Computed values

When Nb_6/hydroxylated α-Al2O3(0001) with 15.3 μ-OH per nm² is calculated with r2SCAN+rVV10 (remark: this method missed its lab check; reactions weren't searched for, so a lower one may exist), the energy of the surface-bond-breaking configuration relative to the lowest-energy intact configuration is -1.64 eV. We ran r2SCAN on HSE06 geometries on Mg on Ga's site next to S on O's site in beta-Ga2O3 in C2/m (charge 0, spin 1/2, on the O site with 3 Ga at a mean 1.91 Å and the Ga site with 6 O at a mean 2.00 Å, about C1 symmetry) (remark: this charge is never the stable one) and found that its sum of Ga atomic spin populations is -0.01 electrons, its sum of Mg atomic spin populations is 0.03 electrons, its sum of O atomic spin populations is 0.40 electrons and its sum of S atomic spin populations is 0.57 electrons. We ran harmonic transition-state theory on r2SCAN+rVV10//rev-vdW-DF2 on the reaction ZrF* → Zr* + F* on Si-terminated ZrSi2(021) (axes c < a < b) (remark: the same calculation in rev-vdW-DF2 missed its lab check on barriers) and found that its lg(k_fwd/s⁻¹) at 200 °C is -6.3, its lg(k_fwd/s⁻¹) at 300 °C is -3.1, its lg(k_fwd/s⁻¹) at 400 °C is -0.8 and its log10 of the backward rate constant in site⁻¹ s⁻¹ at 300 °C and unit coverages is 5.1. When Ir thermal ALD on Ir(111) with Ir(Me-amd)(CO)2 precursor and SiH4 co-reactant (doses: 10 Pa for 2 s then 100 Pa for 10 s, with 5 s purges, Me-amd: N,N'-dimethylacetamidinate) is calculated with a mean-field microkinetic model on RPBE//rev-vdW-DF2 (worse than guessing on published processes) (remark: this model missed its lab check; the model has no sink for the precursor's carbon, so any that stays limits growth; unlimited, CVD-like growth from an endless supply of gas, with solid Si favoured; not yet steady), the net growth per cycle (GPC) of Ir at 400 °C is 0.16 atoms/nm². We ran harmonic transition-state theory on rev-vdW-DF2 on the reaction Ru(acac)2(CO)2* → Ru(acac)(CO)2* + acac* on Al-terminated RuAl(100) (acac: acetylacetonate) (remark: this method missed its lab check on barriers; the barrier may be far too high, as the path may not begin at the reactant's lowest pose) and found that its lg(k_fwd/s⁻¹) at 200 °C is 3.3, its lg(k_fwd/s⁻¹) at 300 °C is 5.1 and its lg(k_fwd/s⁻¹) at 400 °C is 6.3. When Cu substituting for Al at the Σ5 (210)[001] symmetric tilt grain boundary in CsCl-type NiAl (2.73 solute atoms per nm²) is calculated with r2SCAN, the nearest-neighbour Cu–Ni spacing (minimum) is 2.50 Å, the nearest-neighbour Cu–Al spacing (minimum) is 2.74 Å, the QTAIM (Bader) atomic charge of the Cu solute is -0.18 e and the Δδn (normal expansion, relative to clean GB) is -0.04 Å. We ran r2SCAN on a Ti substitutional (Ti_C) in C in Fd-3m, No. 227 (net spin 0 μB at charge 0 and 1 μB at charge -1) (remark: this method missed its lab check) and found that its acceptor ionization energy (0/-) is 3.69 eV and its charge-state transition level (0/-) under the CBM is 0.67 eV. When the recoil ejection of Br from the surface of initially bare Mo(110), then modified (added Br: 10.7 per nm²) (kick along the outward normal to the Br atom, which has 1 Br-Mo bond to the surface and is outermost, 0.84 nm² cell at 0 K) is calculated with r2SCAN (remark: this method missed its lab check on differences between elements' cohesive energies), the vertical dissociation energy for removing a neutral bromine atom at fixed geometry is 2.50 eV. We ran HSE06 ΔSCF on r2SCAN+rVV10 geometries on a surface O atom (bonded to H and Si, and to Hf of the adsorbate; donating an H bond to O; level with the adsorbate-free surface's top heavy atom) beside intact adsorbed HfCl4 on α-quartz SiO2(10-10) surface with vicinal silanols at 7.6 per square nanometre (coverage 0.76 per nm²) (remark: its lab check passed, but had no case like this) and found that its BE(O 1s) relative to E_vac of the surface prior to adsorption (single-line experimental calibration) is 538.81 eV and its O 1s CLS relative to the substrate component is 0.72 eV. We ran PBEsol on HSE06 geometries on the Y-Mg pair (Y_Hf–Mg_Hf) in baddeleyite-type HfO2 (charge 0, spin 1/2, about C1 symmetry, nucleus: O with 1 O at 1.32 Å, 1 Hf at 2.26 Å and 1 Y at 2.39 Å, 1.32 Å from the atom with the most spin) and found that its isotropic ¹⁷O HFCC is -20.5 MHz, its anisotropic ¹⁷O hyperfine coupling constant b (A∥ = a + 2b) is -58.4 MHz and its Voronoi spin population of the atom is 0.335 electrons. When the reaction Ga(C2H5)3(g) → Ga(C2H5)2* + C2H5* (dissociative adsorption; Ga(C2H5)2 goes to the In adatom and C2H5 to the In rest atom) at an adatom and the nearest rest atom (bare In and bare In) on clean InN(0001)-2×2 with In adatoms (1.30 nm² cell) is calculated with HSE06-D3(BJ)//r2SCAN+rVV10 (remark: r2SCAN+rVV10 missed its lab check on barriers; a barrierless path may exist; a lower path may exist), the activation energy with respect to the adsorbed reactant is 0.25 eV, the saddle-point energy relative to the separated reactants is -1.42 eV, the reverse barrier height Eb,rev is 0.30 eV and the overall activation energy, largest rise from any state to a later one is 0.25 eV. We ran harmonic transition-state theory on RPBE//rev-vdW-DF2 on the reaction Ru(C2H5)Cp(CO)2* → Ru(C2H5)(CO)2* + (Cp)* on Ru(0001) precovered with 1.3 (Cp) per nm² (1.59 nm² cell) (remark: no saddle, and the path may rise further; may be too fast, as any rise to the separated fragments isn't counted) and found that its lg(k_fwd/s⁻¹) at 200 °C is 5.7, its lg(k_fwd/s⁻¹) at 300 °C is 7.0, its lg(k_fwd/s⁻¹) at 400 °C is 7.8 and its common logarithm of the reaction probability per surface collision from the gas phase at 300 °C, layer blocking not included is -10.4. When the recoil ejection of TiF from the surface of initially clean TiN(100) with 2.8 F atoms added per nm² (kick along the outward normal to the group TiF as a whole, which has 5 Ti-N bonds to the surface and whose Ti lies 1.82 Å below the highest atom, 0.71 nm² cell at 0 K, one trajectory after a recoil of 8.526 eV) is calculated with r2SCAN molecular dynamics, the peak restoring force F_max on TiF is 4.72 eV/Å, the vertical displacement of TiF at maximum force is 1.21 Å, the off-normal angle of the TiF trajectory as it gets clear of the surface is 12 deg, the lateral KE of the ejected TiF as it comes clear is 0.01 eV, the rovibrational kinetic energy of TiF as it clears the surface is 0.07 eV and the slab KE as the TiF fragment clears the surface is 0.62 eV. We ran RPBE on r2SCAN geometries on Ag diffusion via vacancies in Si2Ti in Cmcm, No. 63 (on Si's site, paired with a vacancy of Si, axes a < c < b, rich limits set by the pure elements or spontaneous vacancies, ignoring other compounds) (remark: the same calculation in r2SCAN missed its lab check; diffusion in real samples may be far faster) and found that its Q with thermal equilibrium vacancies (Ti-rich limit) is 0.85 eV and its Q with thermal equilibrium vacancies (Si-rich limit) is 1.54 eV. We ran r2SCAN+rVV10 on La-P co-doped m-HfO2 (P21/c), 3.12 cat% La and 3.12 cat% P (stress-free, one quasi-random Hf30LaPO64 cell) (remark: not checked against measurements) and found that its energy difference from the polar Pca2_1 phase, E − E(Pca2_1) is -27.5 meV per formula unit. We ran rev-vdW-DF2 on an ordered monolayer of the carboxylic acid C12H25NO2 (R-COOH → RCOO* + ½ H2, R = 11-aminoundecyl) on bare Au(111) (remark: not checked against measurements; without the herringbone reconstruction; a small difference, which magnifies errors) and found that its reaction energy per additional molecule as coverage goes from 3.92 to 4.58 nm⁻² (negative if favourable) is -0.6 eV and its reaction energy per additional molecule as coverage goes from 4.58 to 5.49 nm⁻² (negative if favourable) is -1.3 eV.